DFT results

formula, space group, system, method, result
TaMn₂B₄(0 1 1) surface, Immm, half a layer of Ta termination above Mn, r²SCAN, moment within spheres of topmost atoms (Mn) 3.21 μB
CuNi2(PO4)2, P21/c, "(011) surface, ending in Ni over half a plane of O and O", r2SCAN+U, moment within spheres of topmost atoms (Ni) 1.61 μB; moment within spheres of topmost atoms (Cu) 0.69 μB
Fe₂O(SO₄)₂(1 1 1̄) surface, C2/m, "O (out of OS) termination above O, S (out of OS) and O", r2SCAN+U, moment within spheres of topmost atoms (Fe) 3.91 μB
InGaVF₆(112̄0) surface, P312, "F termination above F, F and InGaV", r2SCAN+U, moment within spheres of topmost atoms (V) 2.19 μB
Li₂CoGeS₄(0 1 0) surface, Pc, LiCoS₂ termination above S, r²SCAN, moment within spheres of topmost atoms (Co) 2.31 μB
L21 Co₂TiGe(1 0 0) surface, -, half a layer of Co termination above TiGe, r²SCAN, moment within spheres of topmost atoms (Co) 1.23 μB
MgRuO₄(1 1 0) surface, P2/c, 4 O termination above Mg₂Ru₂, r²SCAN, moment within spheres of topmost atoms (Ru) 0.45 μB
Y₂Mn₂Si₂C(0 0 1) surface, C2/m, Si termination above Y, r²SCAN, moment within spheres of topmost atoms (Mn) 2.39 μB
schafarzikite-type MnSb₂O₄(1 0 0) surface, -, SbO₂ termination above Sb, r2SCAN+U, moment within spheres of topmost atoms (Mn) 4.08 μB
FePd₅(0 1 0) surface, Cmmm, 2 Pd termination above FePd, r²SCAN, moment within spheres of topmost atoms (Pd) 0.33 μB; moment within spheres of topmost atoms (Fe) 3.59 μB
GdZnIn(0001) surface, P6₃/mmc, half a layer of Gd termination above ZnIn, r²SCAN, moment within spheres of topmost atoms (Gd) 7.37 μB
Gd2Si2O7, P21/c, "(010) surface, ending in O (out of GdO) over half a plane of O, half a plane of O, Si, O, Gd (out of GdO) and GdSiO", r²SCAN, moment within spheres of topmost atoms (Gd) 6.83 μB
ZrFe₆Ge₆(0001) surface, P6/mmm, half a layer of Ge termination above Ge, r²SCAN, moment within spheres of topmost atoms (Fe) 2.74 μB
Fe₃Rh₄Zn(112̄0) surface, R3̄m, Fe₃Rh₄Zn termination above Fe₃Rh₄Zn, r²SCAN, moment within spheres of topmost atoms (Rh) 0.86 μB; moment within spheres of topmost atoms (Fe) 3.45 μB
HfZr₄TiSi₄(2 0 1) surface, P4/m, 2 Si termination above 2 Zr, r²SCAN, moment within spheres of topmost atoms (Ti) 1.18 μB
Sc₄S(101̄1) surface, R3̄m, Sc termination above Sc and S, r²SCAN, moment within spheres of topmost atoms (Sc) 0.15 μB